Simulation summary

We ran ωB97X-D3(BJ) on gaseous RhCp(C2H4)2 (name: (cyclopentadienyl)bis(ethylene)rhodium) and found that its center-to-ligand d_min(Rh–C) is 2.104 Å, its longest center-to-ligand Rh–C distance is 2.278 Å, its C2H4-Rh-C2H4 angle is 96 degrees and its C2H4-Rh-Cp angle is 132 degrees.
When gaseous Rh(CO)3(NO)⁻ (doublet, anion of: tricarbonyl(nitrosyl)rhodium) is calculated with ωB97X-D3(BJ), the center-to-ligand d_min(Rh–C) is 1.905 Å, the longest center-to-ligand Rh–C distance is 1.922 Å, the d(Rh–N) is 2.008 Å, the minimum bond angle θ(C–Rh–C) is 103 °, the largest C–Rh–C bond angle is 118 ° and the θ_min(C–Rh–N) is 103 °.